## hydroxylated α-Al$_2$O$_3$ (0001) facet with bridge-bonded OH at a surface concentration of 15.3/nm², W atom (in a molecule with no bond to the surface; bonded to 4 N) of intact adsorbed W(NtBu)2(NMe2)2, adsorbed at an areal density of 0.73/nm²
r²SCAN ΔSCF on r²SCAN+rVV10 geometries results
remark: not checked against measurements; less sure for a transition metal in a compound
core-level W 4f7/2 binding-energy shift (relative to W bonded to 4 N in gaseous W(NtBu)2(NMe2)2): -0.59 eV
initial-state part of the W 4f7/2 shift (relative to W bonded to 4 N in gaseous W(NtBu)2(NMe2)2): 0.03 eV
final-state (screening) part of the W 4f7/2 shift (relative to W bonded to 4 N in gaseous W(NtBu)2(NMe2)2): -0.62 eV